{"compound": "bare Ru(0001)", "system": "surface Ru atom (bonded to H and 9 Ru, and to Al of the adsorbate; level with the adsorbate-free surface's top heavy atom) beside reacted AlHMe2 (split into CH4Al (on Ru) and CH3 (on Ru)), coverage 0.99 per nm²", "method": "r2SCAN ΔSCF on r2SCAN+rVV10 geometries", "remark": "its lab check passed, but had no case like this; other products may be lower", "Fermi-referenced Ru 3d5/2 XPS binding energy calibrated to a single measured peak [eV]": 279.76, "Ru 3d5/2 chemical shift referenced to the substrate's own Ru 3d5/2 line [eV]": -0.24, "Ru 3d5/2 CLS in the initial-state approximation, relative to the substrate peak [eV]": -0.30, "final-state (screening) contribution to the Ru 3d5/2 binding energy shift from the substrate line [eV]": 0.06}
{"compound": "low-density a-InGaZnO4 (ρ = 5.53 g/cm³)", "system": "Ga atom (bonded to 5 O at 1.87 to 2.06 Å), pristine, quenched model 1", "method": "LAK on r2SCAN geometries", "remark": "such values missed their lab check; a learned potential made the glass; the sign means little, as η is near 1", "NQCC C_Q for Ga-71 [MHz]": 16.7}
{"compound": "aqueous oxidation of the Si-Si bond of SiH3-SiH3 (a cluster model of silicon) by H2O2 with NH3", "system": "stepwise oxidation mechanism, with 3 additional explicit waters, etchant as a preformed complex at 1 M", "method": "PBE0-D3(BJ)/SMD//B3LYP-D4", "remark": "this method missed its lab check", "maximum Gibbs energy rise from the reactants or any minimum to a later transition state at 25 °C [kJ/mol]": 76.7, "log10 of the Eyring rate constant per bond (s⁻¹) at 25 °C and 1 M preassociated etchant": -0.6}
{"compound": "amorphous SiO2 with 4.1 OH per nm²", "system": "band of the rock of CH3 bonded to C (mixed with the rock of CH3 bonded to N; the highest in wavenumber of 3 such; 3 modes per cell) at the reacting site before the step O-H* + O-Hf(NEtMe)3* → (O)2Hf(NEtMe)2* + HNEtMe (earlier: Hf(NEtMe)4 binds at O-H and loses NEtMe as HNEtMe), 1.5 nm² cell", "method": "r2SCAN+rVV10", "remark": "one small patch, and a learned potential made the glass", "contribution of the assigned motion to the band [%]": 44}
{"compound": "the reaction Al(C2H5)3Br* + TaBr4* → Al(C2H5)2Br* + Ta(C2H5)Br4* on Al-terminated Al3Ta(110)", "method": "r2SCAN+rVV10//rev-vdW-DF2", "remark": "the same calculation in rev-vdW-DF2 missed its lab check; the barrier may be too low, as DFT didn't follow the whole path", "activation barrier from reactants adsorbed at infinite separation [eV]": 1.80}
{"compound": "monoclinic hafnia", "space_group": "P21/c", "system": "vanadium-for-Hf substitution, M_tot = 1 μ_B at q = +2, M_tot = 0 μ_B at q = +1", "method": "HISS + one-dimensional multiphonon theory with HSE06 coupling", "remark": "the same atoms are lower as another defect; the host also self-traps holes; such values missed their lab check badly, and real capture can be far faster", "direct nonradiative multiphonon hole capture cross section at T = 300 K, initial charge state +1 [cm²]": 1.5e-18}
{"compound": "gas-phase dissociative ionization e⁻ + Ta(NtBu)Br3 → Ta(NtBu)Br2⁺ + Br + 2 e⁻", "method": "r2SCAN-D4//ωB97X-D3(BJ)", "remark": "not checked against measurements", "thermodynamic threshold (T = 0 K) [eV]": 11.82}
{"compound": "H3PO4-assisted Si-N hydrolysis step in aqueous etching of SiCN (modeled by the Si(CH3)(NH2)2-NHSiH3 cluster)", "system": "microsolvated by 3 extra waters, 1 mol/L etchant, associative route", "method": "ωB97M-V/SMD//B3LYP-D4", "remark": "this method missed its lab check; the change with temperature is unreliable; probably overstates the barrier, as another protonated group would leave first; ωB97M-V's Si-N barriers are far below those from measured etch rates", "maximum Gibbs energy rise from the reactants or any minimum to a later transition state at 80 °C [kJ/mol]": 46.0, "log10 of the reaction rate per bond in 1/s from the Eyring equation at 80 °C with 1 M etchant": 6.1, "maximum Gibbs energy rise from the reactants or any minimum to a later transition state at 160 °C [kJ/mol]": 47.8, "log10 of the reaction rate per bond in 1/s from the Eyring equation at 160 °C with 1 M etchant": 7.2}
{"compound": "subsurface interstitial N under the Mo(110) surface", "system": "the most weakly bound atom of an adsorbed layer of 10.7 N atoms/nm² (6 per cell), with the others left on the surface, most stable site up to 2.15 Å deep", "method": "rev-vdW-DF2", "remark": "this method missed its lab check on pure metals", "energy relative to adsorbed N [eV]": -0.36}
{"compound": "aqueous cleavage of the Ga-N bond of [Ga(OH)3-NH2]⁻ (a cluster model of GaN in an alkali) by HF with H3O⁺", "system": "microsolvated by 3 additional H2O, c(preassociated etchant) = 1 mol/L, entering ligand first adds to the metal center", "method": "ωB97M-V/SMD//B3LYP-D4", "remark": "this method missed its lab check; includes the metal's uptake of water; the metal may hold too few waters", "ΔE_elec of the reactant complex vs. separated reactants [kJ/mol]": -196.9, "electronic energy of the Ga–F bond-forming first transition state with respect to the separated reactants [kJ/mol]": -189.1, "reaction intermediate electronic energy (bond not yet cleaved, incoming non-water group coordinated to the metal, zero at infinitely separated reactants) [kJ/mol]": -222.1, "TS2 electronic energy (Ga-N bond breaks, vs. free reactants) [kJ/mol]": -178.0, "relative electronic energy of the product complex (separated reactants set to zero) [kJ/mol]": -226.7}
{"compound": "I loss from SiI3OC(CH3)(CHC(CH3)(O))* to form SiI2OC(CH3)(CHC(CH3)(O))* + I* on PtSi(011) (Si-terminated, axis convention b < a < c)", "method": "rev-vdW-DF2", "remark": "this method missed its lab check; the barrier may be too low, as DFT didn't follow the whole path", "apparent activation barrier, referenced to the gas-phase reactant [eV]": -2.68}
{"compound": "YCu2Sn2", "space_group": "P4/nmm", "system": "structure optimized with r2SCAN", "method": "DFT (PBEsol)", "G/A (ballistic) across (001) [×10¹⁵ S/m²]": 0.385, "G/A (ballistic) across (100) [×10¹⁵ S/m²]": 0.492, "G/A (ballistic) across (110) [×10¹⁵ S/m²]": 0.473, "G/A (ballistic) across (101) [×10¹⁵ S/m²]": 0.493, "G/A (ballistic) across (111) [×10¹⁵ S/m²]": 0.474}